With RPBE, we obtain for a Fe<sub>3</sub>Ga<sub>4</sub>(20-1) slab (C2/m) a RPBE ΔE<sub>ads</sub>(*O) of -0.14 eV, a RPBE ΔE<sub>ads</sub>(*C) of 2.42 eV and a RPBE adsorption energy of C relative to that of O of 2.556 eV. With RPBE, we obtain for Nb<sub>2</sub>NiSi<sub>2</sub> (Immm) (remark: −1.56 eV on another face) a RPBE ΔE<sub>ads</sub>(*O) of -1.043 eV. Calculations on a Tm<sub>2</sub>GaGe(10-1) slab (P2<sub>1</sub>/m) with RPBE yield a RPBE ΔE<sub>ads</sub>(*O) of -1.49 eV, a *CO adsorption energy ΔE from RPBE of -1.05 eV and an O adsorption energy minus CO adsorption energy (RPBE) of -0.44 eV. With RPBE, we obtain for a Pt<sub>5</sub>Cu<sub>6</sub>(01-111) slab (R-3m) (slab: large) a RPBE ΔE<sub>ads</sub>(*O) of 1.20 eV. Calculations on a La<sub>2</sub>Cu<sub>7</sub>Ga<sub>3</sub>(001) slab (P2/m) with RPBE yield a RPBE ΔE<sub>ads</sub>(*O) of -1.88 eV. Calculations on a Ti<sub>6</sub>Ge<sub>5</sub>(010) slab (Ibam) with RPBE yield a RPBE ΔE<sub>ads</sub>(*O) of -2.24 eV. Calculations on the (0001) surface of Mn3Fe2Ge3 (P63/mcm) (slab: large) with RPBE yield a RPBE ΔE<sub>ads</sub>(*O) of -0.456 eV. Calculations on a W(110) slab with RPBE yield a RPBE ΔE<sub>ads</sub>(*O) of -1.46 eV, a RPBE ΔE<sub>ads</sub>(*C) of 1.10 eV and a RPBE adsorption energy of C relative to that of O of 2.56 eV.